{"formula": "CH2CHCCH2* → CH2CCHCH* + H* on Ru(10-15)", "xc": "rev-vdW-DF2", "C-H distance in the transition state (breaking bond) [Å]": 1.52, "magnitude of the transition state's imaginary frequency (rigid slab) [cm-1]": 741, "net Bader charge on the adsorbate in the transition state [e]": -0.83, "zero-point correction to the forward barrier [eV]": -0.15}